Computed values

Q: What does r2SCAN meta-GGA give for BCa2Pt6 (space group Fm-3m)?
A: The average Bader volume of Ca is 10.9 Å^3, the average Bader volume of Pt is 19.3 Å^3 and the average Bader volume of B is 5.5 Å^3.

Task: estimate the r2SCAN meta-GGA result for AgZnRhF6 (space group P-31c).
Answer: 2p-projected electron count per F site in the occupied bands 5.6 and centroid of the occupied F 2p PDOS (E_VBM = 0) -4.84 eV

Q: What does r2SCAN meta-GGA give for Cu4Ge2Ni3 (space group P-62m)?
A: The energy width ΔE of the hyperbolic window is 0.00 eV and the ⟨ε2^inter⟩ (800–2500 nm) is 52.

Q: What does HSE06 hybrid DFT give for Cl7K3Re (space group Cm)?
A: The computed smallest valence-to-conduction band separation at the same k-point is 3.13 eV.

Task: estimate the HSE06 hybrid DFT result for Na3LiMn2O6 (space group C2/m).
Answer: computed smallest valence-to-conduction band separation at the same k-point 3.87 eV

Task: estimate the r²SCAN+rVV10 result for C20H24F6N6O2Si (space group P-1).
Answer: energy above the convex hull 182 meV per atom, cohesive energy of the solid 4.88 eV/atom and density 1.69 g/cc

Task: estimate the r²SCAN+rVV10 result for Ce2Cl2F2Se (space group R-3m).
Answer: average Bader volume of Ce 18.6 Å^3, average Bader volume of Se 30.7 Å^3, average Bader volume of Cl 30.9 Å^3 and average Bader volume of F 11.7 Å^3

Task: estimate the r2SCAN meta-GGA result for GaLaN (space group R-3m).
Answer: PDOS(EF) of lanthanum 5d orbitals per eV per atom of La 0.013, PDOS(EF) of lanthanum 4f orbitals per eV per atom of La 0.014, PDOS(EF) of gallium 4s orbitals per eV per atom of Ga 0.003, PDOS(EF) of gallium 4p orbitals per eV per atom of Ga 0.051 and PDOS(EF) of nitrogen 2p orbitals per eV per atom of N 0.006